formula  system  functional  remark  result
Mo(110)-(2×1)-O (θ = 1/2, 3-fold hollow sites)  C atom (bonded to H, 2 C and Co; one of 5 alike) of intact adsorbed CoCp(CO)2, coverage 0.89 per nm²  PBEsol ΔSCF on r2SCAN+rVV10 geometries  its lab check passed, but had no case like this  carbon 1s electron binding energy below the Fermi level after calibration against a single experimental peak 284.42 eV
cluster of 5 Mn atoms on graphene  lowest form found, unreacted with the surface  DFT (PBEsol)  the same calculation in r2SCAN+rVV10 missed its lab check; a cluster changed between flat and heaped in this method; the flat form may be barely stable, or a saddle  energy gain per atom on clustering of isolated adatoms (positive if clustering is favorable) 1.59 eV; detachment energy of one atom to an isolated adatom 2.26 eV; E_bind per atom, free-atom reference (positive = stable) 2.07 eV; fragmentation energy into adsorbed clusters of 3 and 2 atoms 2.92 eV